Calculated properties

compound; system; theory; remark; result
acid hydrolysis of the Si–Ge bond in the SiGe cluster model SiH(GeH3)(OH)-GeH3 by aqueous H3O⁺; 3 further explicit waters, etchant at 1 mol/L, direct path with no adduct; r2SCAN-D4/SMD//B3LYP-D4; "this method missed its lab check; probably too high, as the hydronium must stay beside the bond"; "complexation free energy at 25 °C (reactant complex minus separated reactants) 25.8 kJ/mol; ΔG(separated reactants → TS1) at 25 °C for Si–Ge cleavage with Si–O formation and H transfer 132.7 kJ/mol; relative free energy of the post-cleavage intermediate carrying a new group on its center (25 °C, sum of isolated reactants set to zero) 109.2 kJ/mol; G(product complex) − G(separated reactants) at 25 °C -36.2 kJ/mol"
F/a-HfO2 at 6.7 F atoms nm⁻²; "surface Hf atom (bonded to 3 O, 4 F and H; 2.7 Å below the adsorbate-free surface's top heavy atom) beside intact adsorbed Si2H6, coverage 0.84 per nm²"; r2SCAN ΔSCF on r2SCAN+rVV10 geometries; "its lab check passed, but had no case like this; one small patch, and a learned potential made the glass; the surface is metastable, as it has a lower form; its calibration, in a metal, may not carry over; less sure for a transition metal in a compound"; Hf 4f7/2 core-level binding energy (CLBE, from the surface's pre-adsorption vacuum level, aligned to one measured peak) 22.75 eV
CH3NCH2(ads) → CH3NCH(ads) + H(ads) on Al-terminated D023-ZrAl3(110); -; harmonic transition-state theory on optB88-vdW//rev-vdW-DF2; the same calculation in rev-vdW-DF2 missed its lab check on barriers; "log10(kf/s⁻¹) at 200 °C 6.7; log10(kf/s⁻¹) at 300 °C 7.8; log10(kf/s⁻¹) at 400 °C 8.7; common logarithm of the rate constant of the back reaction in s⁻¹ per site, at 300 °C and unit coverages 4.5; log10 of the probability of reaction per surface impingement from the gas at 300 °C 0.0"
MgAl2O4 in the amorphous state; reaction Mg-O + HF → Mg-F + H-O of one molecule with one Mg-O bond, at one 2.09 Å bond picked as typical, with the attacked Mg bonded to 4 O, and the leaving O to 2 Al and 2 Mg at angles of 84°, 102° and 129° to the bond; r2SCAN+rVV10; "a learned potential made the glass; other bonds change too; the molecule falls apart with no barrier"; ZPE(products) − ZPE(free reactant molecule) − ZPE(empty glass) 0.13 eV
amorphous In-Zn oxide (In:Zn = 2:1); O atom (bonded to 4 In at 2.16 to 2.39 Å), defect-free, quenched sample 5; r2SCAN; "such values missed their lab check; a learned potential made the glass"; "C_Q(¹⁷O) 4.25 MHz; electric field gradient asymmetry parameter 0.25"
α-cristobalite SiO2(101) with an F coverage of 4.9 nm⁻²; ligand transfer F* + SnCl2 → Cl* + SnFCl, which hands Cl to a top Si atom (originally bonded to 3 O and 1 F), 1.63 nm² cell; r2SCAN+rVV10; -; "r(Cl-Si) at the TS, bond formed 2.12 angstrom; r(Sn-F) at the TS, bond formed 2.04 angstrom; interatomic Sn-Cl distance in the activated complex (bond cleaved by the reaction) 2.80 angstrom; interatomic F-Si distance in the activated complex (bond cleaved by the reaction) 2.23 angstrom; lower bound on the barrier's imaginary frequency along the reaction coordinate at the transition state 102 1/cm"
the reaction iPr-dad* + O* → CH3CH(CH3)NCHCHNC(CH3)CH3* + OH* on Ni(111); iPr-dad: 1,4-diisopropyl-1,4-diazabutadiene; harmonic transition-state theory on r2SCAN+rVV10//rev-vdW-DF2; the same calculation in rev-vdW-DF2 missed its lab check on barriers; "log10 of the site-normalized forward rate constant in s⁻¹ at unit coverages, 200 °C 4.1; log10 of the site-normalized forward rate constant in s⁻¹ at unit coverages, 300 °C 5.7; log10 of the site-normalized forward rate constant in s⁻¹ at unit coverages, 400 °C 6.9; common logarithm of the rate constant of the back reaction in s⁻¹ per site, at 300 °C and unit coverages 3.8"
hydroxylated α-Al2O3(0001) (15.3 bridging OH/nm²); "Cl atom (in Cl2OV; bonded to V; accepting an H bond from O; Cl-V 2.29 Å) of the adsorbed product of the step O-H* + VOCl3 → O-VOCl2* + HCl, coverage 0.73 per nm²"; HSE06 ΔSCF on r2SCAN+rVV10 geometries; "its lab check passed, but had no case like this; the product may have lower forms"; Cl 2p3/2 core-level binding energy (CLBE, from the surface's pre-adsorption vacuum level, aligned to one measured peak) 202.18 eV
gas-phase dissociative ionization e⁻ + Nb(O)H(OiPr)2 → Nb(O)H(OiPr)⁺ (rearranged) + OiPr + 2 e⁻; -; PBE0-D3(BJ)//ωB97X-D3(BJ); "not checked against measurements; a ground state's spin is unsure"; thermodynamic energy threshold E_thr at 0 K 12.08 eV
the gas-phase reaction W(PF3)3 → W(PF3)2 + PF3; -; a collision-limit estimate on r2SCAN-D4//PBE0-D3(BJ); not checked against measurements; "upper-limit estimate of log10(k∞ / s⁻¹) at T = 200 °C -10.9; upper-limit estimate of log10(k∞ / s⁻¹) at T = 300 °C -5.3; upper-limit estimate of log10(k∞ / s⁻¹) at T = 400 °C -1.5"
an α-In2Se3-type monolayer of Ga2SSe2 (Se-Ga-S-Ga-Se from the bottom); in a form with both metals fourfold, on its own relaxed lattice; PBEsol; not checked against measurements; relative energy with respect to the polar structure 57.06 meV per 5-atom cell
gaseous Si(NMe2)3; name: tris(dimethylamido)silicon; binary-encounter-Bethe (BEB) theory on G0W0 levels//ωB97X-D3(BJ); not checked against measurements; "total electron ionization cross section at 50 eV 28.5 Å²; total electron ionization cross section at 70 eV 29.9 Å²; total electron ionization cross section at 100 eV 28.9 Å²; total electron ionization cross section at 200 eV 22.6 Å²; total electron ionization cross section at 500 eV 13.1 Å²; total electron ionization cross section at 1000 eV 7.92 Å²"
AlN (aluminum nitride); Ca-Ca pair (Ca_{Al}–Ca_{Al}), charge -1, spin 1/2, about Cs symmetry, nucleus: Ca with 4 N at 2.18 to 2.24 Å, part of the defect, 2.21 Å from the atom with the most spin; DD-PBE0 on HSE06 geometries; -; "calcium-43 NQCC -3.19 MHz; spin density integrated over the atom's Voronoi cell 0.036 electrons"
antipolar orthorhombic (Pbca) HfO2 with Gd on 6.25% of the cation sites and compensating vacancies on 1.56% of the O sites; clamped to the polar phase's (111) plane at -3% biaxial strain, in its own lowest orientation, one quasi-random Hf30Gd2O63 cell; r2SCAN; not checked against measurements; "shortest pseudocubic lattice parameter 4.994 angstrom; bpc (apc ≤ bpc ≤ cpc) 5.041 angstrom; largest pseudocubic lattice parameter 5.182 angstrom"
SiH2I2* → SiH2I* + I* on the Si-terminated NbSi2(10-12) surface with 7.8 CH3O/nm² preadsorbed; 1.53 nm² cell; rev-vdW-DF2; "this method missed its lab check on clean surfaces' barriers; the saddle has no imaginary mode on a rigid slab; the surface itself rearranges; the layer rearranges into a higher form than its reference, and a lower one may exist; any barrier to entering the layer is left out"; apparent activation barrier, referenced to the gas-phase reactant 2.47 eV
a-In–Ga–Zn–O with cation ratio In:Ga:Zn = 1:4:1; In atom (bonded to 6 O at 2.10 to 2.20 Å), defect-free, quenched sample 3; r2SCAN; "such values missed their lab check, which had only other elements; a learned potential made the glass"; "QCC C_Q for In-115 87 MHz; electric field gradient asymmetry parameter 0.24"